Task: estimate the DFT-r2SCAN result for interstitial H next to interstitial H in monoclinic HfO2 (P21/c) (net spin 1 μB at charge -1 and 0 μB at charge -2, in a metastable form at charge -1) (remark: one charge is never the lowest (negative U); it has rearranged away from the named sites; the pair isn't bound at some charges; such values missed their lab check).
Answer: E_rel (q = -1, from the q = -2 geometry) 1.27 eV, Huang–Rhys factor S for relaxation in charge state -1 from the geometry of charge state -2 38, effective harmonic phonon energy of the q = -1 potential energy curve in the -1/-2 configuration coordinate diagram 28 meV, E_rel (q = -2, from the q = -1 geometry) 1.91 eV, Huang–Rhys factor S for relaxation in charge state -2 from the geometry of charge state -1 47 and effective harmonic phonon energy of the q = -2 potential energy curve in the -1/-2 configuration coordinate diagram 37 meV

Q: What does DFT-HSE06 give for Os incorporated on the Ga sublattice (Os(Ga)) in wurtzite gallium(III) nitride (net magnetization 2 μB (q = +3), 1 μB (q = +2)) (remark: such values missed their lab check)?
A: The E_rel (q = +3, from the q = +2 geometry) is 0.55 eV, the Huang–Rhys factor S for relaxation in charge state +3 from the geometry of charge state +2 is 13, the effective harmonic phonon energy of the q = +3 potential energy curve in the +3/+2 configuration coordinate diagram is 34 meV, the E_rel (q = +2, from the q = +3 geometry) is 0.54 eV, the Huang–Rhys factor S for relaxation in charge state +2 from the geometry of charge state +3 is 13 and the effective harmonic phonon energy of the q = +2 potential energy curve in the +3/+2 configuration coordinate diagram is 34 meV.

Task: estimate the HISS result for P on O's site in bixbyite In2O3 (Ia-3) (net spin 1 μB at charge +2 and 0 μB at charge +1) (remark: it has rearranged away from the named sites; one charge is never the lowest (negative U); such values missed their lab check).
Answer: E_rel (q = +2, from the q = +1 geometry) 0.92 eV, Huang–Rhys factor S for relaxation in charge state +2 from the geometry of charge state +1 28, effective harmonic phonon energy of the q = +2 potential energy curve in the +2/+1 configuration coordinate diagram 28 meV, E_rel (q = +1, from the q = +2 geometry) 0.98 eV, Huang–Rhys factor S for relaxation in charge state +1 from the geometry of charge state +2 28 and effective harmonic phonon energy of the q = +1 potential energy curve in the +2/+1 configuration coordinate diagram 30 meV

Q: What does HISS give for Au on Si's site in α-quartz SiO2 (P3221) (net spin 2 μB at charge +1 and 1 μB at charge 0) (remark: such values missed their lab check)?
A: The E_rel (q = +1, from the q = 0 geometry) is 1.00 eV, the Huang–Rhys factor S for relaxation in charge state +1 from the geometry of charge state 0 is 26, the effective harmonic phonon energy of the q = +1 potential energy curve in the +1/0 configuration coordinate diagram is 29 meV, the E_rel (q = 0, from the q = +1 geometry) is 1.23 eV, the Huang–Rhys factor S for relaxation in charge state 0 from the geometry of charge state +1 is 30 and the effective harmonic phonon energy of the q = 0 potential energy curve in the +1/0 configuration coordinate diagram is 33 meV.

Task: estimate the DD-r2SCAN result for a N interstitial defect (N(i)) in monoclinic gallia (total magnetic moment 2 μB for q = +1 and 1 μB for q = 0, metastable configuration at q = +1) (remark: such values missed their lab check).
Answer: E_rel (q = +1, from the q = 0 geometry) 1.44 eV, Huang–Rhys factor S for relaxation in charge state +1 from the geometry of charge state 0 36, effective harmonic phonon energy of the q = +1 potential energy curve in the +1/0 configuration coordinate diagram 36 meV, E_rel (q = 0, from the q = +1 geometry) 1.61 eV, Huang–Rhys factor S for relaxation in charge state 0 from the geometry of charge state +1 34 and effective harmonic phonon energy of the q = 0 potential energy curve in the +1/0 configuration coordinate diagram 43 meV

Task: estimate the DFT-r2SCAN result for a H–O defect pair (H(i)–O(i)) in beta-silicon nitride (total magnetic moment 1 μB for q = 0 and 0 μB for q = -1, metastable configuration at q = -1) (remark: one charge is never the lowest (negative U); from an extrapolated curve; such values missed their lab check).
Answer: E_rel (q = 0, from the q = -1 geometry) 1.05 eV and Huang–Rhys factor S for relaxation in charge state 0 from the geometry of charge state -1 22

Q: What does DFT-HSE06 give for a Fe interstitial defect (Fe(i)) in 4H-silicon carbide (total magnetic moment 2 μB for q = +2 and 3 μB for q = +1, metastable configuration at q = +2) (remark: a lower electronic state was found; such values missed their lab check)?
A: The E_rel (q = +2, from the q = +1 geometry) is 0.43 eV, the Huang–Rhys factor S for relaxation in charge state +2 from the geometry of charge state +1 is 7.4, the effective harmonic phonon energy of the q = +2 potential energy curve in the +2/+1 configuration coordinate diagram is 50 meV, the E_rel (q = +1, from the q = +2 geometry) is 0.44 eV, the Huang–Rhys factor S for relaxation in charge state +1 from the geometry of charge state +2 is 7.8 and the effective harmonic phonon energy of the q = +1 potential energy curve in the +2/+1 configuration coordinate diagram is 50 meV.

Q: What does HISS give for Tc on Ga's site in InGaZnO4 (P2/m) (with its cations ordered, net spin 1 μB at charge +3 and 2 μB at charge +2) (remark: such values missed their lab check)?
A: The E_rel (q = +3, from the q = +2 geometry) is 1.04 eV, the Huang–Rhys factor S for relaxation in charge state +3 from the geometry of charge state +2 is 26, the effective harmonic phonon energy of the q = +3 potential energy curve in the +3/+2 configuration coordinate diagram is 35 meV, the E_rel (q = +2, from the q = +3 geometry) is 1.12 eV, the Huang–Rhys factor S for relaxation in charge state +2 from the geometry of charge state +3 is 28 and the effective harmonic phonon energy of the q = +2 potential energy curve in the +3/+2 configuration coordinate diagram is 36 meV.

Task: estimate the HISS result for interstitial Mn in zinc-blende SiGe (F-43m) (an ordered alloy, net spin 4 μB at charge +1 and 3 μB at charge 0) (remark: the spin is unsure; one charge would lose its carrier to a band; from an extrapolated curve; such values missed their lab check).
Answer: E_rel (q = 0, from the q = +1 geometry) 0.10 eV and Huang–Rhys factor S for relaxation in charge state 0 from the geometry of charge state +1 5.3

Q: What does DFT-r2SCAN give for interstitial F in monoclinic ZrO2 (P21/c) (net spin 1 μB at charge 0 and 0 μB at charge -1, in a metastable form at charge 0) (remark: from an extrapolated curve; such values missed their lab check)?
A: The E_rel (q = 0, from the q = -1 geometry) is 1.19 eV and the Huang–Rhys factor S for relaxation in charge state 0 from the geometry of charge state -1 is 30.

Q: What does DFT-HSE06 give for a C interstitial defect (C(i)) in α-germanium (net magnetization 0 μB (q = 0), 1 μB (q = -1)) (remark: the spin is unsure; a lower electronic state was found; such values missed their lab check)?
A: The E_rel (q = 0, from the q = -1 geometry) is 0.78 eV and the E_rel (q = -1, from the q = 0 geometry) is 0.23 eV.

Q: What does HISS give for Cd on Al's site in α-Al2O3 (R-3c) (net spin 1 μB at charge 0 and 0 μB at charge -1) (remark: such values missed their lab check)?
A: The E_rel (q = 0, from the q = -1 geometry) is 1.00 eV, the Huang–Rhys factor S for relaxation in charge state 0 from the geometry of charge state -1 is 15, the effective harmonic phonon energy of the q = 0 potential energy curve in the 0/-1 configuration coordinate diagram is 52 meV, the E_rel (q = -1, from the q = 0 geometry) is 1.37 eV, the Huang–Rhys factor S for relaxation in charge state -1 from the geometry of charge state 0 is 20 and the effective harmonic phonon energy of the q = -1 potential energy curve in the 0/-1 configuration coordinate diagram is 58 meV.